AM05 run on YInHf2O7 (space group C2) finished: E_form = -3.04 eV atom⁻¹
DFT-PBEsol run on potarite (PdHg), Cd_{Hg}, substituted fraction x = 1/16 finished: ΔE_sub = -0.41 eV